First-principles data

1. Al₂Ga₂PBi₂Sb (space group C2): PBEsol+D3 (remark: doubtful: it includes the strain energy of another functional's geometry) ΔH_mix relative to Ga₄PBi₂Sb (I4̄2m) and Al₄PBi₂Sb (I4̄2m) 3.714 meV/atom